{"compound": "[V(C2H4O2)(OH)(H2O)4]2+ in water", "system": "octahedral, triplet, ligand bound by 1 carboxyl O, protonated at carboxyl O; ligand, in any protonation state: acetate", "method": "B3LYP-D4/C-PCM with no outer waters", "O–H bond length of the H with the most positive partial charge [angstrom]": 0.972, "zero-point energy (ZPE) [kJ mol⁻¹]": 460.1, "V coordination number": 6}